DFT results

PET-MAD-S 1.6 (machine-learned potential) run on lithium monoarsenide (LiAs) (space group P4/mmm) finished: elastic modulus C44 = 4.89 GPa, ν_H = 0.379
PET-MAD-S 1.6+D3(BJ) (machine-learned potential) run on HgTe (space group P3221) finished: elastic modulus C44 = 18.89 GPa, ν_H = 0.235, longitudinal sound velocity v_l (polycrystalline) = 2.086 km s⁻¹, isotropic aggregate V_S = 1.227 km s⁻¹, elastic-constant Debye temperature T_D = 128.1 K; vs experiment: HgTe (F-43m): Poisson's ratio = 0.35 (290 K, Hill average from single-crystal stiffnesses), longitudinal speed of sound = 2.76 km/s (298 K), Debye temperature = 147 K